{"formula": "C14H6N6Se", "sg": "P-1", "xc": "r2SCAN+D4", "mass density [g/cc]": 2.04, "energy relative to the most stable decomposition products [meV atom⁻¹]": 277}